{"compound": "Ca3Ti2O7 (100) [Cmc21]/Bi2GeO5 (100) [Cmc21]", "method": "r²SCAN+rVV10 with HSE06 band edges", "remark": "this method missed its lab check", "valence band discontinuity ΔE_v (positive if higher in Ca3Ti2O7) [eV]": 0.13, "conduction band discontinuity ΔE_c (positive if higher in Ca3Ti2O7) [eV]": 0.73}